Simulation summary

orthorhombic Ba5P2O2 in Fmmm by r²SCAN+rVV10 shifted to the HSE06 gap => refractive index n_a at 589 nm 2.94, n (E ∥ b, λ = 589 nm) 3.07, refractive index at 589 nm for light polarized along c 2.54
Li4Er3TmS8 in R-3m by r²SCAN shifted to the HSE06 gap => real part of the refractive index at 589 nm with the electric field perpendicular to c 2.47, refractive index at 589 nm for light polarized along c 2.35
tetragonal CsTlGeBr2Cl2 in I4mm by r²SCAN+rVV10 shifted to the HSE06 gap => real part of the refractive index at 589 nm with the electric field perpendicular to c 2.67, refractive index at 589 nm for light polarized along c 2.24
Sr2V3O9 in P21/c by r²SCAN+U shifted to the HSE06 gap => real part of the refractive index at 589 nm with the electric field 10° off the a axis 2.06, n (E ∥ b, λ = 589 nm) 2.07, 589 nm index of refraction with vibration direction nearly normal to (001) 2.10
monoclinic KTlGeO4 in P21/m by r²SCAN shifted to the HSE06 gap => 589 nm index of refraction with vibration direction nearly normal to (001) 1.87, n (E ∥ b, λ = 589 nm) 1.95, real part of the refractive index at 589 nm with the electric field 8° off the a axis 2.02
orthorhombic La3NdO4Se3 in Amm2 by r²SCAN shifted to the HSE06 gap => refractive index n_a at 589 nm 4.36, n (E ∥ b, λ = 589 nm) 2.39, refractive index at 589 nm for light polarized along c 2.32
Rb2PbF4 in Pbam by r²SCAN shifted to the HSE06 gap => refractive index n_a at 589 nm 1.57, n (E ∥ b, λ = 589 nm) 1.58, refractive index at 589 nm for light polarized along c 1.60
orthorhombic CsKBeH4 in Cmcm by r²SCAN shifted to the HSE06 gap => refractive index n_a at 589 nm 1.64, n (E ∥ b, λ = 589 nm) 1.64, refractive index at 589 nm for light polarized along c 1.67
Ca3MgU2N6 in C2/m by r²SCAN shifted to the HSE06 gap => principal index of refraction at λ = 589 nm with vibration direction 4° from c 2.49, refractive index at 589 nm in a direction 5° from the b axis 2.64, RI at 589 nm (almost normal to the bc plane) 2.71
rhombohedral ZrH2S in R3m by r²SCAN shifted to the HSE06 gap => real part of the refractive index at 589 nm with the electric field perpendicular to c 2.85, refractive index at 589 nm for light polarized along c 3.52
tetragonal Ca4SbAsO in I4mm by r²SCAN shifted to the HSE06 gap => real part of the refractive index at 589 nm with the electric field perpendicular to c 3.27, refractive index at 589 nm for light polarized along c 2.94
hexagonal Na6CaO4 in P63mc by r²SCAN shifted to the HSE06 gap => real part of the refractive index at 589 nm with the electric field perpendicular to c 1.71, refractive index at 589 nm for light polarized along c 1.70
triclinic C22H30O4S2Si2 in P-1 by r²SCAN+rVV10 shifted to the HSE06 gap => refractive index at 589 nm in a direction 43° from the b axis 1.61, principal index of refraction at λ = 589 nm with vibration direction 13° from c 1.71, refractive index at 589 nm in a direction 48° from the b axis 2.37
monoclinic FePO4·H2O in C2/c by r²SCAN+U shifted to the HSE06 gap => principal index of refraction at λ = 589 nm with vibration direction 53° from c 1.72, n (E ∥ b, λ = 589 nm) 1.82, real part of the refractive index at 589 nm with the electric field 28° off the a axis 1.95
rhombohedral Ra2YWO6 in R-3m by r²SCAN+U shifted to the HSE06 gap => real part of the refractive index at 589 nm with the electric field perpendicular to c 2.00, refractive index at 589 nm for light polarized along c 2.03
monoclinic Ba3Al2Bi4 in C2/c by r²SCAN+rVV10 shifted to the HSE06 gap => real part of the refractive index at 589 nm with the electric field 7° off the a axis 4.15, n (E ∥ b, λ = 589 nm) 4.27, 589 nm index of refraction with vibration direction nearly normal to (001) 4.36